cubic LaYMgIn (F$\bar{4}$3m) | r2SCAN | NN La–In separation: 3.35 Å | NN La–Mg separation: 3.35 Å | NN Y–Mg separation: 3.35 Å